We ran HSE06 hybrid DFT on Ti on Hf's site next to interstitial O in HfO2 (Pca21) (charge +1, spin 1/2, about C1 symmetry, nucleus: Hf with 7 O at 2.03 to 2.25 Å, 4.61 Å from the atom with the most spin) (remark: this charge is never the stable one; the electron may be partly the host's own; the isotropic part lacks core polarization) and found that its principal component of A(¹⁷⁷Hf) with the smallest absolute value is 2.78 MHz, its ¹⁷⁷Hf A-tensor eigenvalue of intermediate magnitude is 2.80 MHz and its ¹⁷⁷Hf A-tensor eigenvalue of largest magnitude is 4.35 MHz.